First-principles data

Calculations on Al on La's site next to Hf on La's site in hexagonal La2O3 (space group P-3m1) (charge +1, C1 but nearly Cs symmetry) with DFT (r2SCAN) yield a mean separation of the defect's aluminum atom from 4 neighbouring oxygen atoms of 1.804 Å and a net integrated spin magnetization of 0 Bohr magnetons.